DFT results

magnesium zinc cobalt fluoride MgZnCo2F10 [C2] | DFT-r2SCAN | largest local spin magnetic moment μ_spin 3.244 μ_B
magnesium manganese nickel oxide Mg6MnNiO8 [P4/mmm] | PBE+U | largest local spin magnetic moment μ_spin 4.570 μ_B